Computed values

Compound; Symmetry; Method; E_f [eV per atom]; experiment
monoclinic Zr3Sc6Y; P21/m, monoclinic; r²SCAN; 0.11; -
Pb2Zn3(PO4)2(TeO3)2; P21/c; r²SCAN; -1.77; -
orthorhombic WN (tungsten mononitride); Pnma, orthorhombic; r²SCAN; -0.27; WN (phase not stated): formation enthalpy = -24 kJ/mol
Mg2Nb2VO8; C2/c; r2SCAN+U; -2.94; -
cubic Ni2VMg3; Fd-3m, cubic; r²SCAN; -0.15; -
tetragonal CuNi9Sb2; P4/mmm, tetragonal; r²SCAN; -0.05; -
orthorhombic AuHfB; Cmcm, orthorhombic; r²SCAN; -0.76; -
monoclinic AuIrBa4; C2/c, monoclinic; r2SCAN+rVV10; -0.34; -
trigonal MoWTeSe3; P3m1, trigonal; r2SCAN+rVV10; -0.55; -
monoclinic Ti7MnSr5Ba3O24; Cm, monoclinic; r2SCAN+U; -3.32; -
monoclinic PaMnI6; C2/m, monoclinic; r2SCAN+U+rVV10; -0.99; -
orthorhombic Ga2BiOF7; Imm2, orthorhombic; r²SCAN; -2.61; -
orthorhombic PtRhFeTa; Pmmm, orthorhombic; r²SCAN; -0.53; -
C15H12ClN3O; P-1; r2SCAN+rVV10; -0.04; -
CsIn5Br6; C2/m; r2SCAN+rVV10; -0.89; -
monoclinic NpLa2Tl3Te6; C2/m, monoclinic; r2SCAN+rVV10; -1.22; -
HfZr3; Imm2; r²SCAN; 0.01; -
rhombohedral Mn3V3Si2; R32, rhombohedral; r²SCAN; -0.41; -
monoclinic Pd4Ni5Co2; C2/m, monoclinic; r²SCAN; 0.03; -
tetragonal AgMg12Sc3; P4/mmm, tetragonal; r²SCAN; -0.04; -
trigonal Nb2LiNaO4; P-3m1, trigonal; r²SCAN; -2.53; -
Ir2AuBe3; P4/mmm; r²SCAN; -0.52; -
orthorhombic GaPdEr; Pnma, orthorhombic; r²SCAN; -0.96; -
monoclinic SmPm2Rb3O6; C2/m, monoclinic; r²SCAN; -2.84; -